Calculated properties

Pr2GeAs(131) surface (Cmcm); DFT-r2SCAN; surface energy per unit area 0.92 J m⁻²